At the r2SCAN meta-GGA level, Sc₆IrAu₅ [Cmmm] shows an optical reflectivity R at 450 nm of 26 %, an optical reflectivity R at 550 nm of 35 %, an optical reflectivity R at 633 nm of 52 % and an optical reflectivity R at 650 nm of 54 %.
According to r2SCAN meta-GGA, La₅IrAu₂ [Pbam] has an optical reflectivity R at 450 nm of 41 %, an optical reflectivity R at 550 nm of 61 %, an optical reflectivity R at 633 nm of 62 % and an optical reflectivity R at 650 nm of 63 %.
According to r2SCAN meta-GGA, MgGa6Sn2 [C2/m] has a mean atoms-in-molecules (AIM) charge on Mg of 1.54 e, a mean atoms-in-molecules (AIM) charge on Ga of -0.17 e and a mean atoms-in-molecules (AIM) charge on Sn of -0.25 e.
According to r2SCAN meta-GGA, Na2GaAs2 [C2/m] has an average Bader volume of Na of 10.5 Å^3, an average Bader volume of Ga of 18.6 Å^3 and an average Bader volume of As of 38.4 Å^3.
At the r2SCAN meta-GGA level, Y₂O₂(CO₃) [Ama2] shows a computed electronic band gap of 4.95 eV.
At the r2SCAN meta-GGA level, Cu₂CdSiS₄ [I4̄2m] shows a splitting of the top two valence bands of 0.00 eV.
At the r2SCAN meta-GGA level, K₃IrF₆ [P2₁/c] shows a distance to the convex hull of 13 meV per atom, a cohesion energy of 4.01 eV atom⁻¹, a D_calc of 4.17 g/cm³ and a ΔH_f (incl. SOC) of -2.527 eV atom⁻¹.
At the r2SCAN meta-GGA level, CoFeS₄ [P2/m] shows a magnetic moment on the cobalt atom of 1.09 μ_B and a magnetic moment on the iron atom of -0.08 μ_B.
At the r²SCAN+rVV10 shifted to the HSE06 gap level, C7H13N3O3 [P21] shows a RI at 589 nm (18° from the c axis) of 1.57, a n(589 nm) at 12° from the a axis of 1.63 and a refractive index along the b axis at 589 nm of 1.65.
At the HSE06 hybrid DFT level, Bi₁₁Co₂O₂₀ [P1] shows a computed direct band gap of 2.23 eV and a computed E_gap with SO coupling of 2.24 eV.
At the r²SCAN shifted to the HSE06 gap level, La₃(TeO₆)(BO₃) [P6₃] shows a long-wavelength refractive index of 1.89, a high-frequency dielectric constant of 3.58, a real part of the complex refractive index at 589 nm of 1.92, a long-wavelength Δn of 0.000, an optical anisotropy Δn (589 nm) of 0.001 and an Abbe's number of 48.
According to r2SCAN meta-GGA, Ta₅Pt₃ [Cmmm] has a lightness in the CIE L*a*b* color space of 82, an a* of -2, a b* of 7 and a chroma C* of 7.